Simulation summary

second transition state in the aqueous oxidation of the Si-Ge bond of SiH(GeH3)(OH)-GeH3 (a cluster model of SiGe) by H2O2 with HCl, 3 further explicit waters, etchant at 1 mol/L, its parts already together, multistep oxidation; at this point: Ge-O forms, Si-Ge breaks, O-O breaks and H transfer by B3LYP-D4/C-PCM => Si-Ge distance (bond to the leaving group) 2.515 Å, magnitude of the imaginary frequency 448 cm-1
SiH2(GeH3)-GeH3 cluster model of SiGe at the third transition state of silicon–germanium bond scission by OH⁻ in water, no further explicit waters, etchant at 1 mol/L, associative path; at this point: H transfer by B3LYP-D4/C-PCM => Si-Ge distance (bond to the leaving group) 4.094 Å, magnitude of the imaginary frequency 1333 cm-1
intermediate in the aqueous oxidation of Si(GeH3)(OH)2-GeH3 (a cluster model of SiGe) by H2O2 at the Si-Ge bond, 4 further explicit waters, etchant at 1 mol/L, multistep oxidation; at this point: adduct by B3LYP-D4/C-PCM => Si-Ge distance (bond to the leaving group) 2.424 Å
second intermediate of Si–Ge bond hydrolysis assisted by NH3 in SiH(OH)2–GeH3 (SiGe cluster model) in aqueous solution, 3 further explicit waters, etchant at 1 mol/L, associative path; at this point: with the bond broken and a new group on the center by B3LYP-D4/C-PCM => Si-Ge distance (bond to the leaving group) 5.269 Å
second transition structure for H2SO5 oxidation of the Si-Ge bond in water, Si(GeH3)(OH)2-GeH3 cluster representing SiGe, 3 further explicit waters, etchant at 1 mol/L, its parts already together, multistep oxidation; at this point: Ge-O forms, Si-Ge breaks, O-O breaks and 2 H transfers by B3LYP-D4/C-PCM => Si-Ge distance (bond to the leaving group) 2.467 Å, magnitude of the imaginary frequency 401 cm-1
third intermediate (INT3) of Si–Ge bond cleavage by the F⁻ anion in water, Si(OH)F2–GeH3 SiGe model cluster, 3 further explicit waters, etchant at 1 mol/L, associative path; at this point: with the bond broken and a new group on the center by B3LYP-D4/C-PCM => Si-Ge distance (bond to the leaving group) 4.262 Å
intermediate in the aqueous oxidation of the Si-Ge bond of Si(GeH3)(SiH3)(OH)-GeH3 (a cluster model of SiGe) by peracetic acid, 3 further explicit waters, etchant at 1 mol/L, multistep oxidation; at this point: adduct by B3LYP-D4/C-PCM => Si-Ge distance (bond to the leaving group) 2.427 Å
transition state of neutral hydrolysis of the Si-Ge bond in Si(GeH3)(OH)2-GeH3 (SiGe cluster) in aqueous solution, no further explicit waters, etchant at 1 mol/L, direct path with no adduct; at this point: Si-O forms, Si-Ge breaks and H transfer by B3LYP-D4/C-PCM => Si-Ge distance (bond to the leaving group) 3.174 Å, magnitude of the imaginary frequency 144 cm-1, Si-O distance (forming bond) 1.810 Å, angle between the forming bond and the bond to the leaving group 75 degrees